Calculated properties

When TiRh in P4/mmm is calculated with PBE+D3, the spin moment of Ti is 0.00 μB.
We ran optB86b-vdW on β-AuTi$_{3}$ in Pm$\bar{3}$n, cubic and found that its spin moment of Ti is 0.00 μB.
When alpha-titanium sesquioxide is calculated with DFT (PBE), the spin moment of Ti is 0.00 μB.
We ran r2SCAN+rVV10 on C14 Cr$_{2}$Ti and found that its spin moment of Ti is 0.00 μB and its spin moment of Cr is 0.00 μB.